Simulation summary

solid Al3Dy(Me)12, molecular crystal, space group P21/c, Z = 8 in the primitive cell
functional: r2SCAN-D4//rev-vdW-DF2
remark: the same calculation in rev-vdW-DF2 missed its lab check on differences between like compounds
electronic sublimation energy (no vibrational corrections): 108.3 kJ mol⁻¹
enthalpy of sublimation at 298 K, estimated as the static sublimation energy minus 2RT: 103.3 kJ mol⁻¹
static sublimation energy (D4 dispersion term only): 70.6 kJ mol⁻¹

sublimation 1/2 Pb2(hmds)2(OiPr)2(s) → PbC9H25NOSi2(g), molecular crystal in the P-1 structure, primitive cell of 1 formula unit
functional: PBE0-D4//rev-vdW-DF2
remark: the same calculation in rev-vdW-DF2 missed its lab check on differences between like compounds
electronic sublimation energy (no vibrational corrections): 156.6 kJ mol⁻¹
enthalpy change on sublimation at 298 K: 153.1 kJ mol⁻¹

the sublimation 1/2 La2(C2H12B2N)6(s) → LaB6C6H36N3(g) (C2H12B2N has SMILES [BH3-][N+]([BH3-])(C)C), molecular crystal, space group Pna21, 4 formula units per primitive cell, hypothetical packing copied from the Y analogue
functional: PBE0-D4//rev-vdW-DF2
remark: the same calculation in rev-vdW-DF2 missed its lab check on differences between like compounds
electronic sublimation energy (no vibrational corrections): 113.2 kJ mol⁻¹
enthalpy of sublimation at 298 K, estimated as the static sublimation energy minus 2RT: 108.3 kJ mol⁻¹

the sublimation 1/2 Al2(C9H14N2)2(Me)2(s) → AlC10H17N2(g) (C9H14N2 has SMILES CC(C)(C)[N-]Cc1ccc[n-]1), molecular crystal, space group C2/c, 4 formula units per primitive cell
functional: PBE0-D4//rev-vdW-DF2
remark: the same calculation in rev-vdW-DF2 missed its lab check on differences between like compounds
electronic sublimation energy (no vibrational corrections): 194.4 kJ mol⁻¹
enthalpy of sublimation at 298 K, estimated as the static sublimation energy minus 2RT: 189.5 kJ mol⁻¹

solid C4N4S4Si (SMILES S=C=N[Si](N=C=S)(N=C=S)N=C=S), molecular crystal, space group I41/a, 8 formula units per primitive cell
functional: r2SCAN+rVV10//rev-vdW-DF2
remark: the same calculation in rev-vdW-DF2 missed its lab check on differences between like compounds
electronic sublimation energy (no vibrational corrections): 113.8 kJ mol⁻¹
enthalpy change on sublimation at 298 K: 109.6 kJ mol⁻¹

solid FeMn(acac)3(hfac)2, molecular crystal, SG P-1, 2 f.u./primitive cell, disordered structure treated as ordered
functional: r2SCAN+rVV10//rev-vdW-DF2
remark: the same calculation in rev-vdW-DF2 missed its lab check on differences between like compounds
electronic sublimation energy (no vibrational corrections): 191.1 kJ mol⁻¹
enthalpy of sublimation at 298 K, estimated as the static sublimation energy minus 2RT: 186.1 kJ mol⁻¹

solid Fe(C5H4F)2 (C5H4F has SMILES Fc1cc[cH-]c1), molecular crystal, space group P21/c, Z = 4 in the primitive cell
functional: PBE0-D4//rev-vdW-DF2
remark: the same calculation in rev-vdW-DF2 missed its lab check on differences between like compounds
electronic sublimation energy (no vibrational corrections): 76.9 kJ mol⁻¹
enthalpy change on sublimation at 298 K: 71.0 kJ mol⁻¹
static sublimation energy (D4 dispersion term only): 81.1 kJ mol⁻¹

solid Co(C10H16)(C5Me5) (C10H16 has SMILES CC1=C(C)C(C)C(C)=C1C), molecular crystal, space group Pbca, 8 formula units per primitive cell, hypothetical packing copied from the Rh analogue
functional: r2SCAN+rVV10//rev-vdW-DF2
remark: the same calculation in rev-vdW-DF2 missed its lab check on differences between like compounds
electronic sublimation energy (no vibrational corrections): 110.6 kJ mol⁻¹
enthalpy of sublimation at 298 K, estimated as the static sublimation energy minus 2RT: 105.7 kJ mol⁻¹